{"compound": "a-InGaZnO (In:Ga:Zn = 3:1:1)", "system": "In atom (bonded to 6 O at 2.12 to 2.30 Å), sample 8, generated by quenching, no defect introduced", "method": "DFT (r2SCAN)", "remark": "such values missed their lab check, which had only other elements; a learned potential made the glass", "¹¹⁵In quadrupole coupling C_Q (eQV_zz/h) [MHz]": 222, "quadrupolar asymmetry": 0.42}
{"compound": "a free-standing (101) film of 5 cation layers cut from tetragonal (P42/nmc) HfO2", "system": "indexed on a 3.6 × 3.6 × 5.2 Å cell, with 3 H2O taken up on each face per 45 Å² cell", "method": "LDA on r2SCAN+rVV10 geometries", "remark": "the same calculation in r2SCAN+rVV10 missed its lab check; the bare film is only metastable; it may have no barrier to the lower form; only metastable", "total-energy change on adsorption per H2O added to the pristine slab (negative if stabilizing) [eV]": -1.578}
{"compound": "(2×1)-reconstructed Ge(100) surface with one Ge–OH and one Ge–H per dimer, all Ge–OH on the same side of the row", "system": "surface Ge atom (bonded to H and 2 Ge, and to F of the adsorbate; 1.6 Å below the adsorbate-free surface's top heavy atom) beside reacted F2 (split into 2 × F (on Ge)), surface coverage 0.78 nm⁻²", "method": "PBEsol ΔSCF on r2SCAN+rVV10 geometries", "remark": "a 3p hole stands in for the 3d one; other products may be lower", "EB(Ge 3d5/2) (adsorbate-free surface E_vac = 0, calibrated to one experimental line) [eV]": 34.75, "Ge 3d5/2 chemical shift referenced to the substrate's own Ge 3d5/2 line [eV]": 0.88}
{"compound": "ruthenium metal", "space_group": "P6_3/mmc", "system": "interstitial N paired with Ta substituting for Ru, 96-site supercell, pair separation 3.63 Å, 2 common host neighbors, N coordinated by 6 Ru", "method": "DFT (r2SCAN)", "nearest N–Ru separation [Å]": 1.99}